Simulation summary

| formula | case | functional | remark | result |
|---|---|---|---|---|
| *CH3CCH → *CH3CC + *H on theta-CuAl2(001) (Al-terminated) | - | harmonic transition-state theory on optB88-vdW//rev-vdW-DF2 | the same calculation in rev-vdW-DF2 missed its lab check on barriers; the surface itself rearranges | log10 of the backward rate constant in s⁻¹ (300 °C, per site at unit coverages) 7.5 |
| I atom transfer from adsorbed SiHI to the Si-terminated TaSi2(10-12) surface, leaving SiH* | - | harmonic transition-state theory on rev-vdW-DF2 | this method missed its lab check on barriers; the surface itself rearranges | log10 of the backward rate constant in s⁻¹ (300 °C, per site at unit coverages) 3.0 |
| reaction Mo((CH3)3CN)2Cl2* + Al(CH3)3* → Mo((CH3)3CN)2Cl* + Al(CH3)3Cl* on Mo(110) | - | harmonic transition-state theory on optB88-vdW//rev-vdW-DF2 | the same calculation in rev-vdW-DF2 missed its lab check on barriers; a pose with a barely broken bond is lower; only an estimate, as no saddle converged | log10 of the backward rate constant in s⁻¹ (300 °C, per site at unit coverages) 10.0 |
| the reaction CHCHCCHCHC* → CCHCHCCHC* + H* on Si-terminated C49-TiSi2(021) (axes a < c < b) | - | harmonic transition-state theory on RPBE//rev-vdW-DF2 | - | log10 of the backward rate constant in s⁻¹ (300 °C, per site at unit coverages) 9.5 |
| Cl–H bond cleavage (HCl* → Cl* + H*) on the N-covered (9.7 atoms/nm²) Si termination of tetragonal MoSi2(112) | periodic surface cell of 1.24 square nanometres | harmonic transition-state theory on RPBE//rev-vdW-DF2 | the surface itself rearranges; the layer rearranges into a lower form than its reference; the layer has a lower arrangement that the search missed; the barrier may be too high, as the path starts above the reactants' lowest state; may include a further rebuilding of the surface | log10 of the backward rate constant in s⁻¹ (300 °C, per site at unit coverages) -8.2 |
| the reaction Ru(EtCp)(dmpd)* → Ru(dmpd)* + (EtCp)* on Ru(0001) | dmpd: 2,4-dimethylpentadienyl | harmonic transition-state theory on optB88-vdW//rev-vdW-DF2 | the same calculation in rev-vdW-DF2 missed its lab check on barriers; a lower path, on which other bonds change too, may exist; DFT didn't follow the whole path; the saddle is mainly another motion than the bond's breaking | log10 of the backward rate constant in s⁻¹ (300 °C, per site at unit coverages) -15.9; log10 of the reaction probability per collision from the gas (300 °C) -0.2 |
| surface step Al(C2H5)3* + CoCl2* → Al(C2H5)3Cl* + CoCl* on the Al/Co-terminated (110) face of CoAl | - | harmonic transition-state theory on rev-vdW-DF2 | this method missed its lab check on barriers; the program warned about an electronic state; only an estimate, as no saddle converged | log10 of the backward rate constant in s⁻¹ (300 °C, per site at unit coverages) 12.3 |
| HCOOH(a) → HCO(a) + OH(a) on the copper (111) surface | - | harmonic transition-state theory on RPBE//rev-vdW-DF2 | - | log10 of the backward rate constant in s⁻¹ (300 °C, per site at unit coverages) 8.3; log10 of the reaction probability per collision from the gas (300 °C) -19.7 |
| CH3C(CH2)CH3 transfer from adsorbed Ru(CH3C(CH2)CH3)Cl3 to the Al-terminated RuAl(100) surface to leave adsorbed RuCl3 | - | harmonic transition-state theory on optB88-vdW//rev-vdW-DF2 | the same calculation in rev-vdW-DF2 missed its lab check on barriers; a bond is so stretched that an adsorbate may be little more than its pieces; only an estimate, as no saddle converged | log10 of the backward rate constant in s⁻¹ (300 °C, per site at unit coverages) 9.7 |
| reaction of adsorbed Ta(C2H5)Br4 with adsorbed H to form adsorbed TaBr4 and adsorbed C2H6 on the Al-terminated (110) facet of Al3Ta | - | harmonic transition-state theory on optB88-vdW//rev-vdW-DF2 | the same calculation in rev-vdW-DF2 missed its lab check on barriers | log10 of the backward rate constant in s⁻¹ (300 °C, per site at unit coverages) -5.0 |
| Zn(C2H5)Cl* → Zn(C2H5)* + Cl* on Ir(111) | - | harmonic transition-state theory on RPBE//rev-vdW-DF2 | - | log10 of the backward rate constant in s⁻¹ (300 °C, per site at unit coverages) 11.6; log10 of the reaction probability per collision from the gas (300 °C) 0.0 |
| Mo(NH2)I_ads → MoI_ads + NH2_ads on Mo2N(001) (β phase, Mo/N surface termination) | - | harmonic transition-state theory on optB88-vdW//rev-vdW-DF2 | the same calculation in rev-vdW-DF2 missed its lab check on barriers | log10 of the backward rate constant in s⁻¹ (300 °C, per site at unit coverages) 9.8 |
| elementary step Al(C2H5)2* + TiCl4* → Al(C2H5)2Cl* + TiCl3* on the Al-terminated (110) surface of γ-TiAl | - | harmonic transition-state theory on RPBE//rev-vdW-DF2 | may include the slab's own magnetism; the program warned about an electronic state; a reactant or product has no intact minimum | log10 of the backward rate constant in s⁻¹ (300 °C, per site at unit coverages) 9.4 |
| elementary step CCC* → C2* + C* on NbSi2(10-12) with Si termination | - | harmonic transition-state theory on RPBE//rev-vdW-DF2 | the saddle has no imaginary mode on a rigid slab; the barrier may be too low, as DFT didn't follow the whole path | log10 of the backward rate constant in s⁻¹ (300 °C, per site at unit coverages) 2.1 |
| the reaction SiCl3I* → SiCl3* + I* on Si-terminated tetragonal WSi2(112) | - | harmonic transition-state theory on RPBE//rev-vdW-DF2 | - | log10 of the backward rate constant in s⁻¹ (300 °C, per site at unit coverages) -6.4; log10 of the reaction probability per collision from the gas (300 °C) -11.6 |
| reaction HF* → F* + H* on N-terminated ε-TaN(10-11) | - | harmonic transition-state theory on r2SCAN+rVV10//rev-vdW-DF2 | the same calculation in rev-vdW-DF2 missed its lab check on barriers; no saddle, as the path falls straight to the products; a reactant or product has no intact minimum | log10 of the backward rate constant in s⁻¹ (300 °C, per site at unit coverages) -10.4 |